bare Ru(0001) versus amorphous Si₃N₄ with 4.3 NH₂ and 4.3 NH per nm², initial uptake of bis(ethylcyclopentadienyl)ruthenium after the inhibitor hexamethyldisilazane (100 Pa; a layer with a one-molecule gap in each cell wherever it stays), precursor at 10 Pa by transition-state theory on optB88-vdW//r²SCAN+rVV10 (no better than guessing on published processes) (remark: r2SCAN+rVV10 missed its lab check on sticking probabilities; first steps on ideal surfaces, not a film's selectivity; one patch of a glass that a learned potential made; the slab has a lower form; this approach missed its lab check on selectivity; uptake on Ru(0001) may be too high; uptake on Si3N4 is rough) → log10 of the ratio of the uptake rate on Ru(0001) to that on Si₃N₄ at 150 °C 20.4, log10 of the ratio of the uptake rate on Ru(0001) to that on Si₃N₄ at 250 °C 17.5, log10 of the ratio of the uptake rate on Ru(0001) to that on Si₃N₄ at 350 °C 15.5